Calculated properties

formula & symmetry & functional & remark & hole conductivity effective mass (directional harmonic mean) [m0] \\
\hline
Y$_5$In$_3$O$_{12}$ & No. 1 & r2SCAN & doubtful & 3.980 \\